Calculated properties

At the r²SCAN level, Ir2ZnIn (P4/mmm) shows a total DOS at the Fermi energy calculated with SOC of 0.26 per eV per atom. According to r²SCAN, Nb2SbO6 (C2/c, No. 15) has a total DOS at the Fermi energy calculated with SOC of 0.14 per eV per atom.